Calculated properties

crystal & system & functional & remark & log10 of the equilibrium fractional coverage by the intact molecule, ignoring reactions (250 °C) \\
\hline
amorphous SiO2 with 4.1 OH per nm² & TiCl4 adsorbed on a full inhibitor layer of acetic acid (bound by AcOH + OH* → C2H3O2* + H2O; 3.4 per nm²), 1.45 nm² cell, gas at 10 Pa & transition-state theory on ωB97M-V//r2SCAN+rVV10 & not checked against measurements; one patch of a glass that a learned potential made; the slab has a lower form; with estimated vibrations & -5.1 \\